Computed values

* tetragonal SrCd2Ge2(100) slab (space group I4/mmm), 4.5 Å film: HSE density of states within about 0.2 eV of the Fermi level 0.290 states/eV per atom
* VWGe4 (space group C2/m): LDA density of states within about 0.2 eV of the Fermi level 0.390 states/eV per atom
* tetragonal Ca2RhN2(001) slab (space group I4/mmm), 6.1 Å film: r²SCAN density of states within about 0.2 eV of the Fermi level 0.850 states/eV per atom
* MgYPt4Al2, (11-20) slab, about 9 Å thick (on the ordered crystal's own axes), with Cd for the outermost Mg: GGA-PBEsol density of states within about 0.2 eV of the Fermi level 0.448 states/eV per atom
* tetragonal Ba2AgO4(001) slab (space group I4/mmm), 12.9 Å film: r2SCAN+rVV10 density of states within about 0.2 eV of the Fermi level 0.155 states/eV per atom
* orthorhombic MnPt3Cu(001) slab (space group Cmcm), 5.8 Å film: r²SCAN (remark: not the ground state) density of states within about 0.2 eV of the Fermi level 0.728 states/eV per atom, spin polarisation near the Fermi level 10.41 %, largest spin moment on one atom 4.358 μB
* MgScIrNi (space group F-43m), (110) surface, 11.0 Å film: r²SCAN density of states within about 0.2 eV of the Fermi level 0.478 states/eV per atom
* cubic TaRu2In(110) slab (space group Fm-3m), 6.7 Å film: GGA-PBEsol (remark: doubtful) density of states within about 0.2 eV of the Fermi level 0.847 states/eV per atom
* orthorhombic BaAg2AlSe4(010) slab (space group I222), 10.7 Å film: r2SCAN+SOC density of states within about 0.2 eV of the Fermi level 0.420 states/eV per atom
* tetragonal MgNb2Rh3 (space group P4/mmm): vdW-DF3-opt2 density of states within about 0.2 eV of the Fermi level 0.881 states/eV per atom
* Au5Cu2 (space group C2/c), (100) surface, 12.6 Å film: GGA-PBEsol density of states within about 0.2 eV of the Fermi level 0.302 states/eV per atom
* cubic YPdAuIn (space group F-43m): GGA-PBEsol density of states within about 0.2 eV of the Fermi level 0.515 states/eV per atom, mean Fermi velocity 6.821 10⁵ m/s